1. CoSi2 in Fm-3m, randomly placed Cu atoms on Co sites, 5.8 per 100 lattice sites, or 17% of the Co sites, atoms at rest, averaged over directions: LDA + Kubo-Greenwood on PBEsol geometries (remark: the extrapolation to zero broadening is over 20% unsure) residual resistivity 8.9 μΩ cm, residual resistivity per defect concentration 1.5 μΩ cm per % of sites
2. NiSi in Pnma, randomly placed Pd atoms on Ni sites, 12.0 per 100 lattice sites, or 24% of the Ni sites, atoms at rest, averaged over directions: PBEsol + Kubo-Greenwood (remark: the extrapolation to zero broadening is over 20% unsure) residual resistivity 10.4 μΩ cm, residual resistivity per defect concentration 0.87 μΩ cm per % of sites
3. Al in Fm-3m, Re randomly substituted for Al, 2.9 defects per 100 lattice sites, static lattice, directionally averaged: PBEsol + Kubo-Greenwood residual resistivity 19.4 μΩ cm, residual resistivity per defect concentration 6.7 μΩ cm per % of sites
4. TiSi2 in Fddd, Ru randomly substituted for Ti, 11.9 defects per 100 lattice sites, i.e. 36% of the Ti sublattice, static lattice, directionally averaged: LDA + Kubo-Greenwood on PBEsol geometries (remark: the true value may be far higher, owing to localization) residual resistivity 329 μΩ cm, residual resistivity per defect concentration 28 μΩ cm per % of sites
5. Cu in Fm-3m, randomly placed In atoms on Cu sites, 5.8 per 100 lattice sites, atoms at rest, averaged over directions: r²SCAN + Kubo-Greenwood on PBEsol geometries residual resistivity 3.9 μΩ cm, residual resistivity per defect concentration 0.68 μΩ cm per % of sites